Pb$_3$Se$_3$TeZn (Pmm2, no. 25) was studied in MACE-MPA-0 (machine-learned potential), where its formation energy from the elements equals -0.39 eV atom⁻¹.

Within DFT (PBEsol), CdMg$_4$SeTe$_4$ (Imm2, no. 44) is found to have a formation energy from the elements of -0.79 eV atom⁻¹.